{"formula": "orthorhombic barium germanide (BaGe)", "sg": "Cmcm", "xc": "GGA-PBEsol", "density of states within about 0.2 eV of the Fermi energy [states/eV per atom]": 0.322, "Fermi-surface average of vF [10⁵ m/s]": 3.307}
{"formula": "NaSr2OsS6", "sg": "Fm-3m", "case": "at 1.5 GPa", "xc": "GGA-PBE", "density of states within about 0.2 eV of the Fermi energy [states/eV per atom]": 0.930}
{"formula": "cubic strontium hafnium iron oxide (Sr2HfFeO6)", "sg": "Fm-3m", "case": "-1.6% biaxial strain in the (001) plane", "xc": "AM05", "density of states within about 0.2 eV of the Fermi energy [states/eV per atom]": 0.358, "degree of spin polarisation around EF [%]": -99.97, "max. atomic spin moment ms [μB]": 1.684}
{"formula": "tetragonal thallium nickel antimonide (TlNiSb2)", "sg": "P-4m2", "xc": "GGA-PBE", "density of states within about 0.2 eV of the Fermi energy [states/eV per atom]": 0.416, "Fermi-surface average of vF [10⁵ m/s]": 4.603}
{"formula": "cubic Ba1 Bi1 Fe1 O6 Sr1", "sg": "F-43m", "xc": "DFT-LDA", "remark": "not the ground state; doubtful", "density of states within about 0.2 eV of the Fermi energy [states/eV per atom]": 0.126, "degree of spin polarisation around EF [%]": -80.97}
{"formula": "monoclinic cobalt platinum germanide (CoPt3Ge4)", "sg": "Pm", "case": "+1.6% biaxial strain in the (010) plane", "xc": "GGA-PBE", "density of states within about 0.2 eV of the Fermi energy [states/eV per atom]": 0.367, "strain energy [meV/atom]": 4.146, "half-trace of the in-plane stress tensor (compression negative) [GPa]": 2.527}
{"formula": "Pb2HfNbO6", "sg": "P4/mmm", "xc": "SCAN", "density of states within about 0.2 eV of the Fermi energy [states/eV per atom]": 0.378}
{"formula": "monoclinic As1 In4 P1 Sb2", "sg": "Cm", "xc": "GGA-PBE", "remark": "doubtful", "density of states within about 0.2 eV of the Fermi energy [states/eV per atom]": 0.032}